DFT results

With PBEsol, we obtain for C1 Ge2 Pb1 (R3m) (-1.6% biaxial strain in the (11-20) plane) a cell parameter along the c axis of 18.81 angstrom, a volumetric mass density of 7.503 g/cm^3, an average nearest-neighbor distance of 2.161 angstrom, a minimum first-shell coordination distance d$_{min}$ of C of 1.961 angstrom, a first-shell C bond distance (max.) of 1.961 angstrom and a relative change in the (11$\bar{2}$0) interplanar spacing of 0.934 %.
Calculations on Mg2Pb (Fm-3m) with vdW-DF2 yield a lowest optical phonon frequency at Γ (imaginary shown as negative) of 137.9 cm-1.
With PBEsol, we obtain for δ-WN (+2% biaxial strain in the (0001) plane, other dimensions held) an electronic DOS in a window of about ±0.2 eV centered on the Fermi energy of 0.512 states/eV per atom, a mean Fermi speed of 7.024 10⁵ m/s, a strain energy E$_{s}$ of 21.31 meV atom⁻¹ and a mean in-plane stress (negative in compression) of 16.22 GPa.
Calculations on Mn2 O4 Se1 (Fddd) with PBE+U yield a calculated band gap on the k-point mesh, which may exceed the true gap (0 if below 0.1 eV) of 0.73 eV.
Calculations on Co1 Ir1 Ni2 Si4 (Pm) (+1.2% biaxial strain in the (001) plane) with PBE yield an electronic DOS in a window of about ±0.2 eV centered on the Fermi energy of 0.356 states/eV per atom.
Calculations on Sn2GeSiO8 (Cmm2) (+2% biaxial strain in the (001) plane, other dimensions held) with PBE yield a reciprocal of the direction-averaged inverse hole effective mass of 1.639 m0, a strain energy E$_{s}$ of 8.640 meV atom⁻¹ and a mean in-plane stress (negative in compression) of 6.533 GPa.
Calculations on Sn2Ge3Si3 (P3m1) with r2SCAN (remark: doubtful: it includes the strain energy of another functional's geometry) yield an enthalpy of formation of 0.1 eV atom⁻¹.
With LDA, we obtain for Ge1 N4 Si1 Zn2 (Pc) a reciprocal of the direction-averaged inverse hole effective mass of 1.032 m0.
With PBE, we obtain for InAlGa2O6 (R3) (+2% uniaxial strain along [1-100]) a calculated minimum direct energy gap of 2.460 eV.
With PBE+D3, we obtain for Mg1 O4 Sn1 Zn2 (P$\bar{4}$2m) (+1.6% uniaxial strain along [001], other dimensions held) (remark: doubtful: it includes the strain energy of another functional's geometry) a strain energy E$_{s}$ of 0.544 meV atom⁻¹.
Calculations on Al4 C4 Ti1 (P$\bar{3}$m1) (+1% uniaxial strain along [1-100]) with PBE yield an electronic DOS in a window of about ±0.4 eV centered on the Fermi energy of 0.146 states/eV per atom, a strain energy E$_{s}$ of 0.888 meV atom⁻¹ and a uniaxial stress (+ tensile, − compressive) of 2.710 GPa.
With PBE+D3(BJ), we obtain for fcc Ag a mean Fermi speed of 14.27 10⁵ m/s, a modulus of rigidity (Hill average) of 37.49 GPa, an E$_{VRH}$ of 101.3 GPa, a ν (Hill average) of 0.352, an aggregate compressional wave velocity V$_{P}$ of 3.927 km s⁻¹ and a polycrystalline shear wave velocity of 1.878 km s⁻¹. In experiments on it, the shear modulus is 29 GPa (polycrystal, cast block, average over directions, torsion), the Young's modulus is 82.7 GPa (293 K, isotropic aggregate), the Poisson's ratio is 0.38 (fcc), the longitudinal speed of sound is 3650 m/s (298 K) and the transverse speed of sound is 1.61 km/s (isotropic).
Calculations on SnGeS3Se (P1) (+1.5% biaxial strain in the (001) plane) with rSCAN yield a strain energy E$_{s}$ of 0.385 meV atom⁻¹ and a mean in-plane stress (negative in compression) of 0.170 GPa.
Calculations on Y3AlSi6N8O6 (Cm) with PBEsol yield a reciprocal of the direction-averaged inverse hole effective mass of 1.797 m0.
Calculations on Cu1 Pt1 Sn2 (P$\bar{3}$m1) (+2% biaxial strain in the (0001) plane) with r2SCAN+rVV10 yield a calculated band gap of 0.0 eV.
Calculations on C1 Ge1 Si6 (Pm) (+1.6% uniaxial strain along [010]) with GFN1-xTB (tight binding) yield an average volume per atom of 19 A^3/atom.